Computed values

Formula & Symmetry & Functional & Result \\
\hline
Zr3Co2In2 & Cmmm & r2SCAN & resistivity times mean free path along worst axis 66.8 ×10⁻¹⁶ Ω m² \\
orthorhombic barium gallium germanide Ba₂GaGe & Amm2 & r2SCAN & elastic constant (C11) 62.6 GPa; elastic constant (C12) 15.5 GPa; elastic constant (C13) 13.1 GPa; elastic constant (C22) 61.8 GPa; elastic constant (C23) 20.1 GPa; elastic constant (C33) 40.0 GPa \\
USb & R-3m & r2SCAN+rVV10 & interband ε2 (3 eV) 12; interband ε2 (5 eV) 9.8 \\
hexagonal manganese cobalt germanide MnCoGe & P6̄2m & r2SCAN & interband ε2 (0.5 eV) 49; interband ε2 (0.75 eV) 41; interband ε2 (1 eV) 26; interband ε2 (1.25 eV) 19; interband ε2 (1.5 eV) 19; interband ε2 (2 eV) 25 \\